Calculated properties

Formula & Symmetry & Functional & Energy of formation [eV/atom] \\
\hline
CrFe$_{6}$Al$_{5}$ & Cmmm, No. 65 & DFT-r2SCAN & -0.1 \\
Li4FeH6 & Im-3m & DFT-r2SCAN & -0.4 \\
TaRu3 & Imm2 & DFT-r2SCAN & -0.2 \\
Na$_{3}$PdSc$_{3}$O$_{8}$ & R$\bar{3}$m, No. 166 & DFT-r2SCAN & -2.6 \\
BaAl4As2O12 & I4/m & DFT-r2SCAN & -2.7 \\
Sc$_{2}$OBr$_{3}$ & C2/m, No. 12 & r²SCAN+rVV10 & -2.4 \\
Sr2ZnInN & P21/m & r²SCAN+rVV10 & -0.6 \\
Ti$_{5}$MoMn$_{4}$ & P4/mmm, No. 123 & DFT-r2SCAN & -0.1 \\
V$_{3}$Rh$_{2}$Pt$_{3}$ & Immm, No. 71 & DFT-r2SCAN & -0.5 \\
FeCo7Ni4 & P-1 & DFT-r2SCAN & 0.0 \\
Sc$_{2}$Pt$_{3}$In$_{2}$ & C2/m, No. 12 & DFT-r2SCAN & -0.9 \\
CeAsOSe$_{2}$ & P2$_{1}$/m, No. 11 & DFT-r2SCAN & -1.8 \\
Tl$_{2}$AgCrBr$_{6}$ & P2$_{1}$/c, No. 14 & r²SCAN+U+rVV10 & -0.9 \\
LaNi$_{2}$Zn$_{9}$ & I4$_{1}$/amd, No. 141 & DFT-r2SCAN & -0.3 \\
YMgPt$_{2}$ & P4/mmm, No. 123 & DFT-r2SCAN & -1.1 \\
Ba$_{2}$Pd$_{4}$GaAs$_{3}$ & P$\bar{4}$m2, No. 115 & DFT-r2SCAN & -0.8 \\
PdCu$_{2}$Zn$_{3}$ & P4/mmm, No. 123 & DFT-r2SCAN & -0.3 \\
Rh$_{6}$Ga$_{5}$Ge & Cmmm, No. 65 & DFT-r2SCAN & -0.6 \\
La(H$_{2}$PO$_{2}$)$_{3}$·H$_{2}$O & P$\bar{1}$, No. 2 & r²SCAN+rVV10 & -1.5 \\
NaAc$_{3}$Mn$_{2}$O$_{9}$ & P$\bar{3}$m1, No. 164 & r²SCAN+U & -2.9 \\
KGeSb & R3m, No. 160 & r²SCAN+rVV10 & -0.3 \\
YVSe$_{2}$S$_{2}$ & P$\bar{1}$, No. 2 & r²SCAN+rVV10 & -1.3 \\
NaV$_{2}$Cl$_{6}$ & C2/m, No. 12 & r²SCAN+U & -1.7 \\
YMg$_{5}$Pd$_{6}$ & P2/m, No. 10 & DFT-r2SCAN & -0.7 \\
K$_{3}$LiNp$_{2}$O$_{6}$ & C2/m, No. 12 & DFT-r2SCAN & -2.6 \\
UAsSe$_{4}$ & P2/m, No. 10 & r²SCAN+rVV10 & -0.7 \\
SrScB$_{12}$ & P4/mmm, No. 123 & DFT-r2SCAN & -0.4 \\
CeRuIn5 & P4/mmm & DFT-r2SCAN & -0.4 \\
Pt$_{2}$Zn$_{3}$Ge$_{2}$ & P6$_{3}$/mmc, No. 194 & DFT-r2SCAN & -0.4 \\
Cs$_{2}$AcScTe$_{4}$ & P2/m, No. 10 & r²SCAN+rVV10 & -1.6 \\
Nb$_{2}$RhGa & Pmmm, No. 47 & DFT-r2SCAN & -0.4 \\
Ba$_{2}$Rh$_{3}$O$_{9}$ & I23, No. 197 & DFT-r2SCAN & -1.5 \\